First-principles data

* amorphous oxide with a metal composition of In:Ga:Zn = 3:1:2, Ga atom (with a share of the trapped electrons; neighbours O at 1.86, 1.88 and 1.97 Å; nearest metal In at 2.59 Å; 2.98 Å from the defect) at an O vacancy holding one H (charge -1; as H on metal; the missing O was bonded to 2 In and 1 Ga; nearest metals In at 2.0 Å, In at 2.3 Å, Ga at 2.4 Å, Ga at 3.0 Å and Zn at 3.5 Å): r²SCAN (remark: a learned potential made the glass; metals trap two of the electrons, and in HSE06 such forms are almost never as stable as charge +1) defect-induced increase in the s-electron population of the atom's sphere 0.06
* amorphous Al2O3 with 7.2 OH per nm², reaction O-H* + Ru(dmbd)(CO)3 → O-Ru(CO)3(dmbd·H)* (Ru(dmbd)(CO)3 = tricarbonyl(2,3-dimethylbutadiene)ruthenium), 1.11 nm² cell: r2SCAN+rVV10 (remark: not checked against measurements; one patch of a glass that a learned potential made; the slab has a lower form) reaction energy before product desorption, relative to the separated reactants -0.33 eV
* non-crystalline In-Ga oxide of metal composition In:Ga = 1:1, O atom (bonded to 1 In and 2 Ga; 2.96 Å from the defect) at an O vacancy (charge +2; the missing O was bonded to 2 In and 1 Ga; nearest metals In at 2.2 Å, In at 2.2 Å, Ga at 2.3 Å, Ga at 3.5 Å and Ga at 3.5 Å): HSE06 on r2SCAN geometries (remark: such values missed their lab check; a learned potential made the glass) C_Q(¹⁷O) 6.32 MHz
* amorphous InGaZnO4 of low density (5.53 g/cm³), O atom (bonded to 2 In and 2 Zn; 2.51 Å from the defect) at interstitial H (charge -1; as H on metal; nearest metals Zn at 1.7 Å, In at 1.9 Å, Zn at 3.0 Å, Ga at 3.3 Å and Ga at 3.5 Å): r²SCAN (remark: such values missed their lab check; a learned potential made the glass; usually not the lowest form at this charge) C_Q(¹⁷O) -2.36 MHz, asymmetry parameter η of the electric field gradient tensor 0.59
* a shorted capacitor of tetragonal (P4mm) KNbO3 (001) between TiN(001) electrodes, 17 cation planes thick, ending in NbO2, rock-salt TiN strained to fit the film, abrupt single-domain model: LDA on r2SCAN+rVV10 geometries (remark: the same calculation in HSE06 missed its lab check; the electrode is strained by up to 6.0%; sensitive to the k-mesh; carriers spilled into the film in r2SCAN+rVV10, so barriers and fields reflect a pinned band edge, not the interface) E_C − E_F at the interface that the polarisation points away from -0.39 eV, φ_Bn at the interface where P points from the film into the electrode -0.40 eV, hole injection barrier at the electrode from which the polarization points away 1.91 eV, hole barrier height for polarization directed toward the interface 1.92 eV
* aluminum-doped tetragonal ZrO2 (space group P42/nmc) with Al on 6.25% of its cation sites and compensating vacancies on 1.56% of its O sites, epitaxially strained to the (111) plane of the polar phase at -2% biaxial strain, in its own lowest-energy orientation, single Zr30Al2O63 SQS: r2SCAN+rVV10 cell volume divided by the number of cation sites 33.26 Å³, mean biaxial stress (tension positive) -1.4 GPa
* bare Mo(110), reaction Ru(tmm)(CO)3 → C7H5O3Ru* + H* (by C-H scission; Ru(tmm)(CO)3 = tricarbonyl(trimethylenemethane)ruthenium) at a full inhibitor layer of trimethoxy(propyl)silane (bound by Si(nPr)(OMe)3 → SiC5H13O2* + CH2O* + ½ H2; 2.0 per nm²), 1.54 nm² cell: r2SCAN+rVV10 (remark: not checked against measurements) reaction energy before product desorption, relative to the separated reactants -0.53 eV
* H atom loss from gaseous AsHBr2 to form AsBr2: B2GP-PLYP-D3(BJ)//ωB97X-D3(BJ) (remark: not checked against measurements) D_0 2.65 eV
* the gas-phase dissociative ionization e⁻ + [InCl3]2 → InCl3⁺ + InCl3 + 2 e⁻: PBE0-D3(BJ)//ωB97X-D3(BJ) (remark: not checked against measurements) thermochemical reaction threshold ΔE(0 K) 12.10 eV
* the reaction CH3NH2* → CH3NH* + H* on Rh(111): harmonic transition-state theory on r2SCAN+rVV10//rev-vdW-DF2 (remark: the same calculation in rev-vdW-DF2 missed its lab check on barriers; the slab's lower magnetic state isn't used) log10 k_fwd (s⁻¹) at 200 °C 1.1, log10 k_fwd (s⁻¹) at 300 °C 3.2, log10 k_fwd (s⁻¹) at 400 °C 4.8, log10 of the reverse reaction rate per site in s⁻¹ at unit coverages and 300 °C 2.8, log10 of the fraction of gas-phase collisions with the surface that lead to reaction at 300 °C -0.9
* substrate-free ultrathin HfO2 film (polar orthorhombic Pmn21 parent phase, (110) orientation, 5 cation layers), H2O adsorbed on both surfaces at 2 per 47 Å² each, indexed to lattice parameters 3.4, 5.1 and 3.8 Å: LDA on r2SCAN+rVV10 geometries (remark: the same calculation in r2SCAN+rVV10 missed its lab check) surface energy per unit area (mean of both faces, relative to the crystal and free H2O at 0 K) 0.28 J m⁻², reaction energy per H2O taken up by the bare film (negative if exothermic) -1.887 eV
* rutile GeO2 (space group P42/mnm), N on O's site next to a vacancy of O, charge +2, spin 1/2, about C2v symmetry, nucleus: Ge with 4 O at 1.76 to 1.88 Å and 1 N at 1.86 Å, 1.86 Å from the atom with the most spin, mean of 2 alike: HSE06 (remark: the isotropic part lacks core polarization) isotropic component of the germanium-73 hyperfine tensor 22.4 MHz, ⁷³Ge axial hyperfine parameter b (defined by A∥ = a + 2b) 0.49 MHz
* reaction Ti(N(CH3)2)2(Cp)* → Ti(N(CH3)2)(Cp)* + N(CH3)2* on N/Ti-terminated TiN(100): RPBE//rev-vdW-DF2 E_a from the adsorbed reactant 0.98 eV
* amorphous SiO2, one Xe atom, at one cell's bottleneck, in a ring of 7 Si and 7 O atoms, centred 2.19 Å from the nearest atom of the undisturbed glass, closest contact Xe to O 2.71 Å: r2SCAN+rVV10 (remark: not checked against measurements; a learned potential made the glass) percolation barrier for permeation through the glass, measured from the free gas 2.65 eV, diffusion energy barrier ΔE_diff (top of the easiest pathway through the glass, with the lowest-energy site as zero) 2.69 eV, zero-point energy (ZPE) correction to the energy barrier for permeation 0.02 eV
* ordered Hf0.5Zr0.5O2 (space group Pc), substitutional magnesium on the hafnium site (Mg_Hf), spin magnetic moments of 0 and 1 μB in charge states 0 and -1, respectively: r²SCAN (remark: the same atoms are lower as another defect; one charge is never the lowest (negative U)) configuration coordinate displacement ΔQ for the 0/-1 transition 5.50 amu^½ Å, maximum atomic displacement between charge states 0 and -1 0.93 Å
* Al_i in amorphous ZrSiO4, total charge +3, E_F halfway between the band edges, sample mean over cells with the metal at each cell's lowest-energy site: r2SCAN+rVV10 on r2SCAN geometries (remark: not checked against measurements; a learned potential made the glass) formation energy in the Al-rich limit (bulk Al reference) -4.26 eV, solution energy with a gas-phase Al atom as reference -8.00 eV